Within optB88-vdW//rev-vdW-DF2, the reaction SiH3CH3* → SiH2CH3* + H* on Si-terminated NbSi2(10-12) precovered with 5.2 I per nm² (1.53 nm² cell) (remark: the same calculation in rev-vdW-DF2 missed its lab check on clean surfaces' barriers; the surface itself rearranges; the layer rearranges into a higher form than its reference, and a lower one may exist; any barrier to entering the layer is left out) is found to have a saddle-point energy with respect to the gaseous reactant of -0.30 eV.
the dissociation of adsorbed Al(CH3)2Cl into adsorbed Al(CH3)2 and Cl on N(CH3)2-precovered Al/Sc-terminated Al3Sc(111) (4.3 N(CH3)2/nm²) (cell cross-section 1.16 nm^2) was studied in rev-vdW-DF2 (remark: this method missed its lab check on clean surfaces' barriers; the barrier may be far too high, as the path may not begin at the reactant's lowest pose; the surface itself rearranges; the layer rearranges into a higher form than its reference, and a lower one may exist; a lower path, on which other bonds change too, may exist; any barrier to entering the layer is left out), where its saddle-point energy with respect to the gaseous reactant equals 0.06 eV.
the reaction Ru(cymene)(chd)* → Ru(cyclo[C(C(CH3)2)CHCHC(CH3)CHCH])(chd)* + H* on Ru(0001) precovered with 7.5 O per nm² (1.59 nm² cell, chd: 1,3-cyclohexadiene, cymene: p-cymene) was studied in RPBE//rev-vdW-DF2 (remark: any barrier to entering the layer is left out), where its saddle-point energy with respect to the gaseous reactant equals 1.40 eV.
Within rev-vdW-DF2, the reaction Rh(C2H4)2(Cp)* → Rh(C2H4)2* + (Cp)* on Rh(111) precovered with 5.1 H per nm² (cell cross-section 1.57 nm^2) (remark: this method missed its lab check on clean surfaces' barriers; the path may rise further; any barrier to entering the layer is left out; only an estimate, as no saddle converged) is found to have a saddle-point energy with respect to the gaseous reactant of -0.63 eV.
Within RPBE//rev-vdW-DF2, Ir(acac)3(ads) → Ir(CH3C(O)CC(CH3)O)(acac)2(ads) + H(ads) on CO-precovered Ir(111) (3.7 CO/nm²) (1.61 nm² cell, acac: acetylacetonate) (remark: any barrier to entering the layer is left out) is found to have a saddle-point energy with respect to the gaseous reactant of 3.50 eV.
the reaction MoCp(CO)2(NO)* → MoCp(CO)2* + NO* on Mo(110) precovered with 11.4 O per nm² (1.75 nm² cell) was studied in r²SCAN+rVV10//rev-vdW-DF2 (remark: the same calculation in rev-vdW-DF2 missed its lab check on clean surfaces' barriers; the layer has a lower arrangement that the search missed; the layer rearranges into a higher form than its reference, and a lower one may exist), where its saddle-point energy with respect to the gaseous reactant equals -2.69 eV and its transition-state energy relative to that on the clean surface, both referenced to the gas phase equals 3.57 eV.
Within optB88-vdW//rev-vdW-DF2, the reaction SiHCl3* → SiCl3* + H* on Co/Si-terminated CoSi(100) precovered with 20.5 Co per nm² (1.17 nm² cell) (remark: the same calculation in rev-vdW-DF2 missed its lab check on clean surfaces' barriers; the path may rise further; only an estimate, as no saddle converged; further bonds break past the saddle) is found to have a saddle-point energy with respect to the gaseous reactant of -0.35 eV.
Within rev-vdW-DF2, the reaction SiH2Cl2* → SiH2Cl* + Cl* on Ru/Si-terminated CsCl-type RuSi(110) with 16.5 Ru per nm² preadsorbed (cell cross-section 0.97 nm^2) (remark: this method missed its lab check on clean surfaces' barriers; the surface itself rearranges; the program warned about an electronic state; a lower path, on which other bonds change too, may exist; the path may rise further; only an estimate, as no saddle converged) is found to have a saddle-point energy with respect to the gaseous reactant of -0.25 eV.